Calculated properties

rev-vdW-DF2 run on SnGeHf2Br12 (C2/m) finished: formation energy referenced to the C2/m phases of SnHfBr6 and GeHfBr6 = 1.098 meV per atom